Al3SbAs2 (space group P3m1) (-3% biaxial strain in the (0001) plane) was studied in GLLB-SC, where its hole mass (harmonic mean over directions) equals 0.269 m_e. GeSi2N4 (space group Pm) ((001)-plane biaxial strain: -2%) was studied in GFN1-xTB (tight binding), where its hole mass (harmonic mean over directions) equals 1.998 m_e, its energy relative to the unstrained cell equals 9.265 meV/atom and its mean in-plane stress, positive in tension equals -6.372 GPa. Within r2SCAN+D3(BJ), Hf2TiS6 (space group C2/m) ((001)-plane biaxial strain: +2%) is found to have a hole mass (harmonic mean over directions) of 0.754 m_e and a mean in-plane stress, positive in tension of 3.387 GPa. InAlSb2 (space group P-4m2) (+2.4% uniaxial strain along [001], other dimensions held) was studied in PBE+D4, where its hole mass (harmonic mean over directions) equals 0.062 m_e, its energy relative to the unstrained cell equals 3.844 meV/atom and its uniaxial stress, positive in tension equals 1.610 GPa. Within GLLB-SC, SnGe4Te5 (space group Cm) is found to have a hole mass (harmonic mean over directions) of 0.194 m_e. Within r2SCAN, Zr4TiO10 (space group Immm) (remark: doubtful) is found to have a hole mass (harmonic mean over directions) of 0.707 m_e. Ta3VO10 (space group Amm2) ((001)-plane biaxial strain: -0.8%) was studied in r2SCAN (remark: doubtful), where its hole mass (harmonic mean over directions) equals 2.597 m_e. gamma-magnesium dihydride (space group Pbcn) ((001)-plane biaxial strain: -1%) was studied in TPSS, where its hole mass (harmonic mean over directions) equals 1.325 m_e. Within rSCAN, gamma-phosphorus(V) nitride (space group Imm2) ((001)-plane biaxial strain: -3.6%) is found to have a hole mass (harmonic mean over directions) of 0.986 m_e, an energy relative to the unstrained cell of 50.11 meV/atom and a mean in-plane stress, positive in tension of -25.04 GPa. AgBi2S3Br (space group P21/m) was studied in MS2, where its hole mass (harmonic mean over directions) equals 0.541 m_e. defect chalcopyrite HgGa2Se4 (space group I-4) was studied in PBE+D3(BJ), where its hole mass (harmonic mean over directions) equals 0.247 m_e. dicopper selenide (Cu2Se) (space group Pn-3m) (3 GPa) was studied in r2SCAN (remark: doubtful), where its hole mass (harmonic mean over directions) equals 0.674 m_e. Measurements on Cu2Se (phase not stated) at ambient pressure find a hole mass of 0.5 m_e (300 K, approximate).